DFT results

[DFT (r2SCAN)] Co₅Ni₃ (space group Cmmm), platinum substitutional on cobalt (Pt_Co) (site 1 of 3), substituted fraction x = 1/20: unit cell dimension a = 6.969 Å, unit cell dimension b = 7.152 Å, c = 3.475 Å, average distance from the dopant site to its 12 nearest neighbors = 2.544 Å, relative change in volume per atom = 1.681 %
[DFT (PBEsol)] LiBaSr₃Bi₃O₁₂ (space group R3̄m): cell volume per atom = 14.7 A^3/atom
[DFT (PBEsol)] Ba₂CaRuO₆ (space group Fm3̄m), tantalum substitutional on calcium (Ta_Ca), substituted fraction x = 1/4 (remark: not the ground state): density of states within about 0.4 eV of the Fermi energy = 0.300 states/eV per atom, near-EF spin polarization = 38.03 %, net spin magnetisation per cell = 10.17 Bohr magnetons, max. atomic spin moment ms = 1.300 Bohr magnetons
[SevenNet-0 (machine-learned potential)] In₂Ga₆As₃Sb₅ (space group Fmm2), neutral gallium on the indium site (Ga_In), 32-atom supercell, elemental reference states: formation energy E_f = -0.08 eV
[DFT (r2SCAN)] AgBiOSe (space group P4/nmm), (101) facet, 11.0 Å slab: electron affinity (EA) = 4.51 eV
[r²SCAN+SOC] Sn2Ge3Se4Te (space group Cm), (010) surface, 8.2 Å film (remark: doubtful: it includes the strain energy of another functional's geometry): surface formation energy = 0.22 J m⁻²
[evGW0@r²SCAN] Hf₂TiGeO₈ (space group P2), neutral titanium interstitial (Tiᵢ), supercell of 36 atoms: calculated largest eigenvalue gap in the neighborhood of the Fermi level = 2.029 eV, calculated energy of the lowest unoccupied state relative to the highest occupied state = 1.923 eV
[DFT (PBEsol)] FeSi2 (space group P4/mmm), Re substituting for Fe, 1 in 8: unit cell dimension a = 2.714 Å, c = 5.122 Å, average distance from the dopant site to its 8 nearest neighbors = 2.442 Å, relative change in volume per atom = 3.179 %